Simulation summary

crystal  space group  system  theory  remark  result
In₅Ti₂  P4/mbm, #127  (100) surface, 5.0 Å film  r2SCAN+rVV10  -  N(E) within ~0.2 eV of EF 1.314 states/eV per atom
TmH₃  P6₃/mmc, #194  -  DFT-PBEsol  -  N(E) within ~0.2 eV of EF 1.825 states/eV per atom; spin polarization near EF -96.24 %; maximum site-projected spin moment 1.649 μB
Cu₆Ag  Immm, #71  (100) surface, 6.6 Å film  DFT-PBEsol  doubtful  N(E) within ~0.2 eV of EF 0.289 states/eV per atom
Rh₂FeTi₃  P4/mmm, #123  (101) surface, 11.2 Å film  hybrid DFT (HSE06)  -  N(E) within ~0.2 eV of EF 0.348 states/eV per atom
Zn₅Au  P2₁/m, #11  (010) surface, 12.0 Å film  hybrid DFT (HSE06)  doubtful  N(E) within ~0.2 eV of EF 0.224 states/eV per atom
CePtSi  I41md  (100) surface, 8.1 Å film  DFT-PBEsol  -  N(E) within ~0.2 eV of EF 2.530 states/eV per atom
AlAuCa  P-62m, #189  (10-10) surface, 18.5 Å film  hybrid DFT (HSE06)  -  N(E) within ~0.2 eV of EF 0.347 states/eV per atom
Mg4NiAu2  R-3m  (10-10) surface, 6.4 Å film  DFT (LDA)  -  N(E) within ~0.2 eV of EF 0.449 states/eV per atom
SnPtRhSc  I-4m2, #119  (100) surface, 6.3 Å film  DFT (r2SCAN)  -  N(E) within ~0.2 eV of EF 0.606 states/eV per atom
AlZr₆O  R-3, #148  (11-20) surface, 8.4 Å film  hybrid DFT (HSE06)  -  N(E) within ~0.2 eV of EF 0.776 states/eV per atom
NiIr₂Ca₂  Immm, #71  -  WC  -  N(E) within ~0.2 eV of EF 0.559 states/eV per atom
AuAg2S2  I4/mmm  (101) surface, 10.8 Å film  vdW-DF-C09  -  N(E) within ~0.2 eV of EF 0.284 states/eV per atom
ZnCo₂Y  R3m, #160  (11-20) surface, 4.0 Å film  DFT (r2SCAN)  -  N(E) within ~0.2 eV of EF 0.785 states/eV per atom; spin polarization near EF -45.96 %; maximum site-projected spin moment 1.714 μB
Y4CoPd  C2/c  (001) surface, 10.2 Å film  DFT (r2SCAN)  -  N(E) within ~0.2 eV of EF 1.008 states/eV per atom
AlWTi₂  Fm-3m, #225  -  DFT (r2SCAN)  doubtful: the average over energy may be far from the value at the Fermi level itself, and can even change the other way  N(E) within ~0.2 eV of EF 0.653 states/eV per atom
Rh₂LaP₂  P4/nmm, #129  -  HISS  -  N(E) within ~0.2 eV of EF 0.286 states/eV per atom
Pt₂Rh₂Ti₃  C2/m, #12  (001) surface, 12.6 Å film  hybrid DFT (HSE06)  -  N(E) within ~0.2 eV of EF 0.488 states/eV per atom
Ni₂RuW  I4/mmm, #139  (100) surface, 3.6 Å film  DFT-PBEsol  -  N(E) within ~0.2 eV of EF 0.948 states/eV per atom
Ir  P6₃/mmc, #194  (0001) surface, 4.4 Å film  HISS  -  N(E) within ~0.2 eV of EF 0.669 states/eV per atom
InAuHf  I4/mmm, #139  (110) surface, 9.5 Å film  DFT-PBEsol  -  N(E) within ~0.2 eV of EF 0.553 states/eV per atom
AgZn4  I4/mmm  -  DFT (r2SCAN)  -  N(E) within ~0.2 eV of EF 0.244 states/eV per atom
AgIr₂Mg₃  -  film, in (110) orientation,, about 11 Å thick (on the ordered crystal's own axes)  DFT (LDA)  -  N(E) within ~0.2 eV of EF 0.487 states/eV per atom
In₃Au₄Pd₂  C2/c, #15  (001) surface, 10.2 Å film  DFT-PBEsol  -  N(E) within ~0.2 eV of EF 0.295 states/eV per atom
Cu₂Nb  P6/mmm, #191  (11-20) surface, 6.4 Å film  DFT-PBEsol  -  N(E) within ~0.2 eV of EF 0.872 states/eV per atom